## CrBr3 (chromium tribromide), free-standing 2D crystal
HSE06 results
net magnetization: 0.75 Bohr magnetons per atom